{"formula": "VLi3O4", "sg": "I-43m", "xc": "HSE06 hybrid DFT", "K_0 [GPa]": 94}